Simulation summary

- c-In2O3, nitrogen at an interstitial site, charge 0, spin 1/2, about C1 symmetry, nucleus: In with 6 O at 2.07 to 2.30 Å, 2.99 Å from the atom with the most spin: HSE06 e²Qq/h of ¹¹⁵In 186 MHz, EFG asymmetry (V_xx − V_yy)/V_zz 0.89, net unpaired spin inside the atomic Voronoi polyhedron -0.001 electrons, s contribution to the site's PAW-sphere spin magnetisation -0.002 electrons, p-orbital spin population in the atom's PAW sphere -0.002 electrons, integrated d spin density inside the atomic PAW sphere 0.001 electrons
- monoclinic GaInO4Zn (P2/m, No. 10), silicon substituting for gallium next to lithium substituting for zinc, Ga and Zn ordered in rows, charge +1, spin 1/2, about C1 symmetry, nucleus: In with 6 O at 2.15 to 2.25 Å, 3.11 Å from the atom with the most spin: r2SCAN on HSE06 geometries e²Qq/h of ¹¹⁵In 192 MHz, net unpaired spin inside the atomic Voronoi polyhedron -0.003 electrons